Computed values

According to vdW-DF-cx, a (110)-oriented surface of AlTi3Zn [No. 63] (7.6 Å thick layer) has a calculated band gap of 0.0 eV.
According to r2SCAN+D3(BJ), Cl substituting for O (site 3 of 4) in Na2Ca2C3O9 [Amm2] (5.56% Cl) has a net spin moment of the cell of 1 μB and a largest spin moment on one atom of 0.218 μB.
According to HISS, Ga3Nb4V [No. 140] has a calculated band gap of 0.0 eV.
According to PBEsol, a (10-10) film of Al3Co2Hf3Rh (thickness ≈ 12 Å, indices referred to the ordered cell, Ti substituted for the outermost Hf) has a mean distance to the nearest neighbour of 2.479 Å, a height between the outermost atoms of 10.15 Å and a distance from a replaced site to the nearest atom of the rest of the film of 2.313 Å.
At the PET-OMat-S (machine-learned potential) level, Co5Fe3SnTa3 [No. 8] shows a volume of 13 Å³ per atom.
According to PBEsol, Pt on the Pd site in Pd2Si2U [No. 69] (1-in-12 replacement) has a density of states within about 0.4 eV of the Fermi level of 1.485 states/eV per atom, a net spin moment of the cell of 0.000 μB and a largest spin moment on one atom of 1.859 μB.
At the SOGGA level, a neutral Pt self-interstitial in Au2Ba6PtZn [No. 146] (30-atom supercell, elemental reference states) (remark: doubtful: it includes the strain energy of another functional's geometry) shows a formation energy of -1.0 eV.
At the r2SCAN level, a (100)-oriented surface of BiSb3Te6 [No. 44] (4.3 Å thick layer) shows a mean distance to the nearest neighbour of 2.799 Å, a distance between the film's outermost nuclei of 4.465 Å and a shortest distance between two atoms of 2.715 Å.